First-principles data

[HISS] B3Fe2Ru (R32) (remark: doubtful: the result may have an error that comes from the set-up or the analysis): largest normal-mode wavenumber at the simulation cell's Brillouin-zone center = 756.9 cm-1
[r²SCAN+rVV10] TlNi3O6 (C2/m), (010) surface, 4.2 Å film: density of electronic states g(E) within roughly 0.2 eV on either side of the Fermi level = 0.820 states/eV per atom
[B1WC] β-Y2Si2O7 (C2/m), Ti substituting for Si, 1 in 6: calculated maximum bandgap in the neighbourhood of the Fermi energy = 6.224 eV, calculated E_LUMO − E_HOMO = 6.224 eV
[HSE06] KLiS(11-20) surface (P6_3/mmc), 6.2 Å film: calculated band gap E_g = 3.03 eV